According to PET-OMat-S+D3(BJ) (machine-learned potential), zinc germanium dinitride (space group P3m1) (biaxial ε∥ = +2.25%, (0001) plane) has a frequency of the lowest Γ-point optical mode (negative values denote imaginary frequencies) of 123.2 cm^-1.
At the PBE level, BaPd2P2 (space group P4/mmm) (at p = 0.5 GPa) shows a frequency of the lowest Γ-point optical mode (negative values denote imaginary frequencies) of 81.43 cm^-1.
When unstrained BeO (P63mc) is measured, the electronic permittivity is 2.95 (square of refractive index). According to PBEsol, wurtzite BeO (space group P63mc) (+3.38% shear strain between [0001] and [11-20]) has a frequency of the lowest Γ-point optical mode (negative values denote imaginary frequencies) of 322.7 cm^-1 and an average ε∞ of 3.126.
According to PBE, Pb2HfTiO6 (space group Pmm2) has a frequency of the lowest Γ-point optical mode (negative values denote imaginary frequencies) of -46.08 cm^-1.
According to PET-OMat-S (machine-learned potential), Ag2SeTe (space group R-3m) has a frequency of the lowest Γ-point optical mode (negative values denote imaginary frequencies) of -28.62 cm^-1.
According to r2SCAN, HfCo2 (space group Fd-3m) (at p = 6 GPa) has a frequency of the lowest Γ-point optical mode (negative values denote imaginary frequencies) of 121.5 cm^-1.
At the PET-OMat-S+D3(BJ) (machine-learned potential) level, wurtzite aluminium antimonide (space group P63mc) shows a frequency of the lowest Γ-point optical mode (negative values denote imaginary frequencies) of 43.75 cm^-1.
According to PET-OMat-S (machine-learned potential), Mo3N2 (space group R3m) has a frequency of the lowest Γ-point optical mode (negative values denote imaginary frequencies) of 67.24 cm^-1.